Computed values

Tl10SeI8 (space group P31m, no. 157) / DFT (PBE) / ρ_calc 6.16 g/cm3 / formation energy ΔEcp relative to the most competing phases 41 meV/atom / cohesive energy 2.34 eV per atom
Tl2HgTe2 (space group I-42d, no. 122) / r2SCAN+rVV10 / E_form -0.2 eV per atom
Fr2AgTaS4 (space group Fddd, no. 70) / r2SCAN+rVV10 / ρ_calc 5.41 g/cm3 / formation energy ΔEcp relative to the most competing phases -33 meV/atom
BaAgO2 (space group P4/mmm, no. 123) / r2SCAN, harmonic / r2SCAN wavenumber of the lowest Γ-point optical phonon (negative when imaginary) 97 cm^-1 / ω_max(Γ) (r2SCAN, no LO-TO splitting) 484 cm^-1 / lowest cell-doubling phonon frequency (r2SCAN, negative if imaginary) 59 cm^-1 / frequency of the leading phonon instability in r²SCAN (negative, 0 if no mode is unstable) 0 cm^-1 / highest phonon frequency calculated with r2SCAN 484 cm^-1 / ⟨ωph⟩ (r2SCAN) 204 cm^-1